First-principles data

Sn₂VI₆ (C2/m) / r²SCAN+U+rVV10 / average partial charge on tin by Bader partitioning: 0.95 e / average partial charge on vanadium by Bader partitioning: 1.23 e / average partial charge on iodine by Bader partitioning: -0.52 e
VCrAlC (P-3m1) / DFT-r2SCAN / average partial charge on vanadium by Bader partitioning: 1.01 e / average partial charge on chromium by Bader partitioning: 0.64 e / average partial charge on aluminum by Bader partitioning: -0.01 e / average partial charge on carbon by Bader partitioning: -1.64 e
Re2SbO6 (C2/c) / DFT-r2SCAN / average partial charge on rhenium by Bader partitioning: 2.37 e / average partial charge on antimony by Bader partitioning: 2.04 e / average partial charge on oxygen by Bader partitioning: -1.13 e
AgHg₂Br₅ (Cm) / r²SCAN+rVV10 / average partial charge on silver by Bader partitioning: 0.54 e / average partial charge on mercury by Bader partitioning: 0.74 e / average partial charge on bromine by Bader partitioning: -0.40 e
Rb₂PbHg₂Se₄ (C2/m) / r²SCAN+rVV10 / average partial charge on rubidium by Bader partitioning: 0.81 e / average partial charge on lead by Bader partitioning: 0.96 e / average partial charge on mercury by Bader partitioning: 0.34 e / average partial charge on selenium by Bader partitioning: -0.81 e
CsLi₂UBr₆ (C2/c) / r²SCAN+U / average partial charge on cesium by Bader partitioning: 0.87 e / average partial charge on lithium by Bader partitioning: 0.90 e / average partial charge on uranium by Bader partitioning: 2.04 e / average partial charge on bromine by Bader partitioning: -0.79 e
Sc4SiC2Sb (P-6m2) / DFT-r2SCAN / average partial charge on scandium by Bader partitioning: 1.66 e / average partial charge on silicon by Bader partitioning: -1.27 e / average partial charge on carbon by Bader partitioning: -2.21 e / average partial charge on antimony by Bader partitioning: -0.97 e
Y₄Ru₃Pt (Pmmm) / DFT-r2SCAN / average partial charge on yttrium by Bader partitioning: 1.57 e / average partial charge on ruthenium by Bader partitioning: -1.51 e / average partial charge on platinum by Bader partitioning: -1.74 e
ThNi₂Sn₂ (P4/nmm) / DFT-r2SCAN / average partial charge on thorium by Bader partitioning: 1.75 e / average partial charge on nickel by Bader partitioning: -0.68 e / average partial charge on tin by Bader partitioning: -0.19 e
Mg₅Rh₆Sn (Cmmm) / DFT-r2SCAN / average partial charge on magnesium by Bader partitioning: 1.59 e / average partial charge on rhodium by Bader partitioning: -1.42 e / average partial charge on tin by Bader partitioning: 0.56 e
RbEuIrH₆ (F4̄3m) / DFT-r2SCAN / average partial charge on rubidium by Bader partitioning: 0.76 e / average partial charge on europium by Bader partitioning: 1.55 e / average partial charge on iridium by Bader partitioning: 0.05 e / average partial charge on hydrogen by Bader partitioning: -0.39 e
Sr₃Ga₂Sn₄ (C2/m) / DFT-r2SCAN / average partial charge on strontium by Bader partitioning: 1.36 e / average partial charge on gallium by Bader partitioning: -0.26 e / average partial charge on tin by Bader partitioning: -0.89 e